Task: estimate the rev-vdW-DF2 result for NH$_{2}$* + O* -> NH* + OH* on Al/Rh-terminated RhAl (110) (remark: not checked against measurements).
Answer: reaction energy (each species adsorbed separately) 0.15 eV

Q: What does B2GP-PLYP-D3(BJ)//ωB97X-D3(BJ) give for the TaCl$_{4}$⁺ + GeH$_{3}$⁻ channel in the electron-impact ion-pair dissociation of gas-phase Ta(GeH$_{3}$)Cl$_{4}$ (remark: not checked against measurements)?
A: The thermochemical threshold energy at 0 K is 7.54 eV.

Q: What does r2SCAN+rVV10 give for the etch step *AlF + HF(g) → *AlF-F + H (on 1 O) (HF splitting its H-F bond; once the site has reacted with 1 HF) on α-Al$_{2}$O$_{3}$ (0001), clean surface (1.37 nm² cell)?
A: The Bader charge of the reacting O atom at the transition state is -1.62 e, the Bader charge of the reacting Al atom at the transition state is 2.61 e, the Bader charge of the reacting F atom at the transition state is -0.83 e and the Bader charge of the reacting H atom at the transition state is 0.68 e.

Task: estimate the one-shot HSE06 on r2SCAN+rVV10 orbitals and geometries result for a free-standing (011) film of 8 cation layers cut from polar orthorhombic (Pca21) ZrO2 (polar axis c, with 2 H2O taken up on each face per 38 Å² cell) (remark: not checked against measurements; includes the effect of the field from its faces' net charge; it may have no barrier to the lower form; only metastable).
Answer: excess energy per surface area (mean of both faces, relative to the crystal and free H2O at 0 K) 0.336 J/m² and energy relative to the bulk monoclinic (P21/c) phase and free H2O at 0 K 161.5 meV per cation

Q: What does scalar-relativistic CCSD(T) give for an isolated pair of neutral P and Rh atoms (lowest electronic state found, relative to the separate atoms) (remark: not checked against measurements)?
A: The interaction energy (1.8 Å apart) is -2.707 eV and the interaction energy (2 Å apart) is -3.306 eV.

Q: What does harmonic transition-state theory on RPBE//rev-vdW-DF2 give for cyclo[CCHCHCHCHCH]* → cyclo[CCCHCHCHCH]* + H* on Ir(211)?
A: The log10 of the forward rate constant in s⁻¹ (200 °C) is 3.7, the log10 of the forward rate constant in s⁻¹ (300 °C) is 5.4, the log10 of the forward rate constant in s⁻¹ (400 °C) is 6.6 and the log10 of the backward rate constant in s⁻¹ (300 °C, per site at unit coverages) is 2.1.

Q: What does RPBE on rescaled r2SCAN geometries give for a freestanding 0.62 nm thick membrane with (111) surface orientation, made of NiSi$_{2}$ (nickel disilicide) (Fm-3m, #225) (6 atomic layers, both faces Si-terminated and cut 0.78 Å above the next Ni layer, with 8 N atoms/nm² adsorbed in an ordered layer on the top face, 300 K, current along [1-21]) (remark: not checked against measurements)?
A: The ballistic conductance per width is 4.34 G₀/nm, the ballistic conductance per cross-sectional area is 0.532 ×10¹⁵ S/m², the ratio to the bulk's ballistic conductance per area is 0.857 and the ratio to the bulk's conductivity (at the same constant relaxation time) is 0.637.

Q: What does HSE06 hybrid DFT give for the strontium silver germanide SrAg$_{2}$Ge$_{2}$ (I4/mmm, #139) (r2SCAN structure)?
A: The mean Fermi velocity is 10.1 ×10⁵ m/s.

Task: estimate the PBEsol on HSE06 geometries result for N$_\text{i}$-N$_\text{i}$ in monoclinic hafnia (charge +1, spin 1/2, about C1 symmetry, nucleus: O with 3 Hf at 2.04 to 2.12 Å, 2.53 Å from the atom with the most spin) (remark: this charge is never the stable one).
Answer: isotropic ¹⁷O hyperfine coupling a -8.85 MHz, axial ¹⁷O hyperfine coupling b (A∥ = a + 2b) -4.68 MHz and net spin on the atom (in its Voronoi cell) 0.030 electrons

Q: What does ωB97X-D3(BJ) give for gaseous InMeF(dmp) (name: (3-dimethylaminopropyl)fluoro(methyl)indium)?
A: The zero-point energy is 5.635 eV.

Q: What does HSE06 (partly with r2SCAN force constants) + T-matrix and Boltzmann transport give for As$_\text{Al}$ in zinc-blende aluminum antimonide (neutral, 1e20 defects/cm³) (remark: the same calculation in r2SCAN missed its lab check; from a small supercell, whose images affect the defect strongly)?
A: The mean phonon-defect scattering rate from the force-constant change alone (0.5 THz) is 0.45 ns⁻¹, the mean phonon-defect scattering rate from the force-constant change alone (1 THz) is 16 ns⁻¹, the mean phonon-defect scattering rate from the force-constant change alone (1.5 THz) is 170 ns⁻¹, the mean phonon-defect scattering rate from the force-constant change alone (2 THz) is 75 ns⁻¹ and the mean phonon-defect scattering rate from the force-constant change alone (3 THz) is 47 ns⁻¹.

Task: estimate the optB88-vdW//rev-vdW-DF2 result for the reaction cyclo[CCHCH(O)CHCHCH]* → cyclo[CCCH(O)CHCHCH]* + H* on Mo(321) (remark: not checked against measurements).
Answer: reaction energy (each species adsorbed separately) -0.87 eV